DFT results

With DFT (r2SCAN), we obtain for a Si dangling bond (backed by three Si, a centre of the Pb family) near the interface of Si(110)/SiO₂ interface (0.7 Å into the Si from interface 2, total charge 0, reaction: Si• + H2O → Si-OH + H) (remark: one path at one site in one model; the bonds that change differ from those named; the released atom ends up bonded, not free; the products have a lower arrangement; only H's modes are counted; not checked against measurements) a zero-point correction to the forward barrier (with hydrogen) of -0.220 eV, a zero-point correction to the forward barrier (with deuterium) of -0.156 eV, a zero-point correction to the reverse barrier (with hydrogen) of -0.074 eV, a zero-point correction to the reverse barrier (with deuterium) of -0.052 eV, a zero-point correction to the reaction energy (with hydrogen) of -0.147 eV and a zero-point correction to the reaction energy (with deuterium) of -0.104 eV. Calculations on oxygen vacancy near the GeO₂/Ge(001) interface (0.6 Å into the amorphous GeO2 from interface 1, total charge 0, reaction: Ge-Ge + HF → Ge-F + H-Ge) with DFT (r2SCAN) (remark: one path at one site in one model; the bonds that change differ from those named; may include a change elsewhere in the stack; the products have a lower arrangement; only H's modes are counted, with one too many at the saddle; not checked against measurements) yield a zero-point correction to the forward barrier (with hydrogen) of -0.040 eV, a zero-point correction to the forward barrier (with deuterium) of -0.028 eV, a zero-point correction to the reverse barrier (with hydrogen) of 0.023 eV, a zero-point correction to the reverse barrier (with deuterium) of 0.017 eV, a zero-point correction to the reaction energy (with hydrogen) of -0.063 eV and a zero-point correction to the reaction energy (with deuterium) of -0.045 eV. Calculations on trivalent Si center back-bonded to two Si atoms and one O atom near the Si(001)/HfO₂ interface (0.6 Å into the Si from interface 2, the lower (001) face of Si against HfO2, total charge 0, reaction: Si-H + H′2 → Si-H′ + HH′) with DFT (r2SCAN) (remark: one path at one site in one model; the reactants have a lower arrangement; the products have a lower arrangement; only H's modes are counted; the same calculation in HSE06 missed its lab check) yield a zero-point correction to the forward barrier (with hydrogen) of -0.046 eV, a zero-point correction to the forward barrier (with deuterium) of -0.033 eV, a zero-point correction to the reverse barrier (with hydrogen) of -0.111 eV, a zero-point correction to the reverse barrier (with deuterium) of -0.078 eV, a zero-point correction to the reaction energy (with hydrogen) of 0.064 eV and a zero-point correction to the reaction energy (with deuterium) of 0.046 eV. Calculations on Si• with Ge, O and Si back bonds near the interface of HfO₂/SiO₂ on Si₀.₇₅Ge₀.₂₅(001) coherently strained to Si (0.6 Å into the Si0.75Ge0.25 from interface 1, the upper (001) face of Si0.75Ge0.25 against SiO2, total charge 0, reaction: Si• + HF → Si-F + H) with DFT (r2SCAN) (remark: one path at one site in one model; the released atom ends up bonded, not free; the reactants have a lower arrangement; only H's modes are counted, with one too many at the saddle; not checked against measurements) yield a zero-point correction to the forward barrier (with hydrogen) of -0.123 eV, a zero-point correction to the forward barrier (with deuterium) of -0.087 eV, a zero-point correction to the reverse barrier (with hydrogen) of -0.010 eV, a zero-point correction to the reverse barrier (with deuterium) of -0.007 eV, a zero-point correction to the reaction energy (with hydrogen) of -0.113 eV and a zero-point correction to the reaction energy (with deuterium) of -0.080 eV. With DFT (r2SCAN), we obtain for a Si dangling bond (two O neighbors and one Si neighbor) near the interface between SiO₂ and Si₀.₇₅Ge₀.₂₅(110) pseudomorphically strained to Si (1.4 Å into the amorphous SiO2 from interface 1, total charge 0, reaction: Si-H + H′2 → Si-H′ + HH′) (remark: one path at one site in one model; only H's modes are counted; the same calculation in HSE06 missed its lab check) a zero-point correction to the forward barrier (with hydrogen) of -0.048 eV, a zero-point correction to the forward barrier (with deuterium) of -0.034 eV, a zero-point correction to the reverse barrier (with hydrogen) of 0.011 eV, a zero-point correction to the reverse barrier (with deuterium) of 0.008 eV, a zero-point correction to the reaction energy (with hydrogen) of -0.060 eV and a zero-point correction to the reaction energy (with deuterium) of -0.042 eV. Calculations on a C dangling bond (backed by three Si) near the interface of SiO2 on the polar faces of 4H-SiC (model 3) (0.8 Å into the 4H-SiC from interface 2, the C face, (000-1), of 4H-SiC against SiO2, total charge 0, reaction: C• + H2 → C-H + H) with DFT (r2SCAN) (remark: one path at one site in one model; only H's modes are counted; the same calculation in HSE06 missed its lab check) yield a zero-point correction to the forward barrier (with hydrogen) of -0.119 eV, a zero-point correction to the forward barrier (with deuterium) of -0.084 eV, a zero-point correction to the reverse barrier (with hydrogen) of -0.082 eV, a zero-point correction to the reverse barrier (with deuterium) of -0.058 eV, a zero-point correction to the reaction energy (with hydrogen) of -0.036 eV and a zero-point correction to the reaction energy (with deuterium) of -0.026 eV. Calculations on a Ge dangling bond (backed by two Ge and one O) near the interface of Al2O3 on Ge(001) (0.3 Å into the Ge from interface 2, the lower (001) face of Ge against Al2O3, total charge 0, reaction: Ge• + H2 → Ge-H + H) with DFT (r2SCAN) (remark: one path at one site in one model; the released atom ends up bonded, not free; an end point may not be fully relaxed; more than one step, with one saddle converged; the path dips below its start; only H's modes are counted, with one too many at the saddle; not checked against measurements) yield a zero-point correction to the forward barrier (with hydrogen) of -0.064 eV, a zero-point correction to the forward barrier (with deuterium) of -0.045 eV, a zero-point correction to the reverse barrier (with hydrogen) of -0.071 eV, a zero-point correction to the reverse barrier (with deuterium) of -0.050 eV, a zero-point correction to the reaction energy (with hydrogen) of 0.007 eV and a zero-point correction to the reaction energy (with deuterium) of 0.005 eV. Calculations on a regular Si-O bond near the interface of amorphous SiO2 on amorphous InGaZnO4 (0.1 Å into the amorphous InGaZnO4 from interface 2, total charge 0, reaction: Si-O + H2O → Si-OH + H-O) with DFT (r2SCAN) (remark: one path at one site in one model; the products have a lower arrangement; only H's modes are counted, with one too many at the saddle; not checked against measurements) yield a zero-point correction to the forward barrier (with hydrogen) of -0.074 eV, a zero-point correction to the forward barrier (with deuterium) of -0.052 eV, a zero-point correction to the reverse barrier (with hydrogen) of -0.056 eV, a zero-point correction to the reverse barrier (with deuterium) of -0.039 eV, a zero-point correction to the reaction energy (with hydrogen) of -0.018 eV and a zero-point correction to the reaction energy (with deuterium) of -0.013 eV. With DFT (r2SCAN), we obtain for an As dangling bond (backed by one Al, one Ga and one In) near the interface of Al2O3 on As-terminated In0.5Ga0.5As(001) (1.1 Å into the In0.5Ga0.5As from interface 1, the upper As-terminated (001) face of In0.5Ga0.5As against Al2O3, total charge -1, reaction: As-H + H in a bond of the channel → bare As + H2) (remark: one path at one site in one model; the bonds that change differ from those named; the H2 is bound to the site; the end is hardly a minimum; only H's modes are counted, with one too many at the saddle; not checked against measurements) a zero-point correction to the forward barrier (with hydrogen) of 0.046 eV, a zero-point correction to the forward barrier (with deuterium) of 0.033 eV, a zero-point correction to the reverse barrier (with hydrogen) of 0.001 eV, a zero-point correction to the reverse barrier (with deuterium) of 0.001 eV, a zero-point correction to the reaction energy (with hydrogen) of 0.045 eV and a zero-point correction to the reaction energy (with deuterium) of 0.032 eV. With DFT (r2SCAN), we obtain for a near-interface N dangling bond back-bonded to two Si for Si₃N₄ on polar Al₀.₂₅Ga₀.₇₅N faces (3.3 Å into the amorphous Si3N4 from interface 1, the metal face, (0001), of Al0.25Ga0.75N against Si3N4, total charge 0, reaction: N-H + H′2 → N-H′ + HH′) (remark: one path at one site in one model; only H's modes are counted; not checked against measurements) a zero-point correction to the forward barrier (with hydrogen) of 0.004 eV, a zero-point correction to the forward barrier (with deuterium) of 0.003 eV, a zero-point correction to the reverse barrier (with hydrogen) of 0.005 eV, a zero-point correction to the reverse barrier (with deuterium) of 0.003 eV, a zero-point correction to the reaction energy (with hydrogen) of -0.001 eV and a zero-point correction to the reaction energy (with deuterium) of -0.001 eV. With DFT (r2SCAN), we obtain for vacant O site near the boundary between non-crystalline HfO₂ and non-crystalline InGaZn₄O₇ (6.7 Å into the amorphous InGaZn4O7 from interface 1, total charge +1, reaction: H in the O vacancy → the vacancy + H on a nearby anion) (remark: one path at one site in one model; the products have a lower arrangement; only H's modes are counted; not checked against measurements) a zero-point correction to the forward barrier (with hydrogen) of -0.081 eV, a zero-point correction to the forward barrier (with deuterium) of -0.058 eV, a zero-point correction to the reverse barrier (with hydrogen) of -0.170 eV, a zero-point correction to the reverse barrier (with deuterium) of -0.120 eV, a zero-point correction to the reaction energy (with hydrogen) of 0.089 eV and a zero-point correction to the reaction energy (with deuterium) of 0.063 eV. Calculations on a near-interface N dangling bond back-bonded to three Ga atoms in Al₂O₃/GaN(0001) (1.1 Å into the GaN from interface 2, the N face, (000-1), of GaN against Al2O3, total charge +1, reaction: among the atoms of N-H + H on an anion, a step that breaks N-H and O-H and forms N-H, Al-O and O-H) with DFT (r2SCAN) (remark: one path at one site in one model; a more direct path may be much lower; the reactants have a lower arrangement; only H's modes are counted; not checked against measurements) yield a zero-point correction to the forward barrier (with hydrogen) of -0.163 eV, a zero-point correction to the forward barrier (with deuterium) of -0.115 eV, a zero-point correction to the reverse barrier (with hydrogen) of -0.169 eV, a zero-point correction to the reverse barrier (with deuterium) of -0.119 eV, a zero-point correction to the reaction energy (with hydrogen) of 0.006 eV and a zero-point correction to the reaction energy (with deuterium) of 0.004 eV.